Computed values

Ca₂Co₃O₈ [C2/m, #12] was studied in optB88-vdW, where its density of states within about 0.4 eV of the Fermi level equals 0.515 states/eV per atom, its spin polarisation near the Fermi level equals -60.51 % and its largest spin moment on one atom equals 0.703 μB.
A (101) thin film of Mn₃N₂ (thickness ≈ 11 Å) was studied in HSE06 (remark: not the ground state), where its calculated band gap equals 0.0 eV.